[PBEsol] Sb2FeAlO6 (C2/m): ΔEf = -1.6 eV/atom
[PBEsol] Ca4GeN4 (#14), +3% biaxial strain in the (010) plane (remark: doubtful): hole effective mass mh* harmonically averaged over directions = 1.022 m_e
[PBEsol] MoWC (#119): theoretical VBM–CBM gap = 0.0 eV
[PBEsol] Nb2ScLaO8 (#82), -3% uniaxial strain along [001]: length of lattice vector a = 5.224 angstrom, c-axis lattice parameter = 10.59 angstrom, crystal density = 5.720 g/cm^3, avg. NN distance rNN = 1.952 angstrom, shortest Nb–X distance (X in the first shell) = 1.871 angstrom, largest Nb–ligand distance in the first coordination shell = 1.884 angstrom